Compound; Functional; Remark; Thermochemical threshold E_th(0 K) [eV]
the gas-phase dissociative ionization e⁻ + Rh(EtCp)(CO)2 → Rh(EtCp)(CO)⁺ + CO + 2 e⁻; B2GP-PLYP-D3(BJ)//ωB97X-D3(BJ); not checked against measurements; 9.18